Calculated properties

PBEsol predicts that Ti4Si3Ge (P2/m) (-1.2% biaxial strain in the (001) plane) has a maximum distance from Ge to its first-shell neighbors of 2.945 Å and an ε⊥ (normal to the (001) plane) of 1.097 %.
PBE predicts that GeSi2N4 (Pm) (under biaxial strain of -1% in the (001) plane) has a maximum distance from Ge to its first-shell neighbors of 1.872 Å and an ε⊥ (normal to the (001) plane) of 0.753 %.
PBE gives NbTi3Si2Ge2 (Pmmm) a maximum distance from Ge to its first-shell neighbors of 2.976 Å.
PBEsol gives RuCo3Ge2Si2 (Cm) (under biaxial strain of -3% in the (001) plane) a maximum distance from Ge to its first-shell neighbors of 2.875 Å and an ε⊥ (normal to the (001) plane) of 2.876 %.
PBEsol predicts that MoGeSi (Pnma) (under biaxial strain of +1.2% in the (001) plane) has a maximum distance from Ge to its first-shell neighbors of 2.996 Å and an ε⊥ (normal to the (001) plane) of -0.557 %.
PBE predicts that rutile GeO2 (P42/mnm) (uniaxially strained by -4.5% along [001], zero transverse strain) has a maximum distance from Ge to its first-shell neighbors of 1.934 Å.
PBE gives Pd2GeSi (Pmc21) a maximum distance from Ge to its first-shell neighbors of 2.893 Å.
PBEsol predicts that CoNiGeSi (Pmm2) (uniaxially strained by -1.5% along [100]) has a maximum distance from Ge to its first-shell neighbors of 2.886 Å and an average lateral strain of 0.574 %.
PBE gives HfGeO4 (Cmmm) (+0.75% uniaxial strain along [010]) a maximum distance from Ge to its first-shell neighbors of 1.978 Å and an average lateral strain of -0.044 %.
r²SCAN gives Ti3MoSi3Ge (Pm) (uniaxially strained by -3% along [100]) a maximum distance from Ge to its first-shell neighbors of 2.884 Å and an average lateral strain of 0.697 %.
PBE predicts that Mg6SiSnGe (Imm2) (under biaxial strain of +0.8% in the (010) plane) has a maximum distance from Ge to its first-shell neighbors of 2.826 Å and an ε⊥ (normal to the (010) plane) of -0.390 %.
PBEsol gives Pt3NiGeSi3 (Pm) (uniaxially strained by -1% along [100]) a maximum distance from Ge to its first-shell neighbors of 2.773 Å and an average lateral strain of 0.338 %.
PBE predicts that PtNiGeSi (Pm) (pressurized to 5 GPa) has a maximum distance from Ge to its first-shell neighbors of 2.721 Å and a change in cell volume of -3.022 %.
PBE predicts that GeSiO4 (C2) (-2.4% biaxial strain in the (001) plane) has a maximum distance from Ge to its first-shell neighbors of 1.759 Å and an ε⊥ (normal to the (001) plane) of 0.584 %.
PBE gives CdGeAs2 (Amm2) (under biaxial strain of +1% in the (001) plane) a maximum distance from Ge to its first-shell neighbors of 2.716 Å and an ε⊥ (normal to the (001) plane) of -1.231 %.
PBE gives GeSi3O8 (C2) (under biaxial strain of +0.5% in the (001) plane) a maximum distance from Ge to its first-shell neighbors of 1.756 Å and an ε⊥ (normal to the (001) plane) of -0.017 %.
rev-vdW-DF2 predicts that Ge4SSe3 (Pm) (uniaxially strained by -2.25% along [010]) has a maximum distance from Ge to its first-shell neighbors of 2.614 Å and an average lateral strain of 1.059 %.
r²SCAN predicts that Ge3Si7 (Imm2) (+1.5% biaxial strain in the (001) plane) has a maximum distance from Ge to its first-shell neighbors of 2.422 Å and an ε⊥ (normal to the (001) plane) of -1.082 %.
PBE predicts that Sn3Ge5C2 (Imm2) (under biaxial strain of +3% in the (001) plane) has a maximum distance from Ge to its first-shell neighbors of 2.647 Å and an ε⊥ (normal to the (001) plane) of -2.701 %.
r²SCAN gives Pt2GeSi (Pmma) (under biaxial strain of +1% in the (001) plane) a maximum distance from Ge to its first-shell neighbors of 2.613 Å and an ε⊥ (normal to the (001) plane) of -0.584 %.
PBEsol predicts that Ge3Si5 (Amm2) (under biaxial strain of -1% in the (100) plane) has a maximum distance from Ge to its first-shell neighbors of 2.417 Å and an ε⊥ (normal to the (100) plane) of 0.532 %.
PBEsol predicts that Ti2SiGe (Pmma) (under biaxial strain of +4.5% in the (100) plane) has a maximum distance from Ge to its first-shell neighbors of 2.610 Å and an ε⊥ (normal to the (100) plane) of -4.090 %.
PBEsol gives Sn3Ge (C2/c) (-2.4% biaxial strain in the (001) plane) a maximum distance from Ge to its first-shell neighbors of 3.051 Å and an ε⊥ (normal to the (001) plane) of 2.543 %.
PBEsol gives Ge2Si (Imm2) a maximum distance from Ge to its first-shell neighbors of 2.454 Å.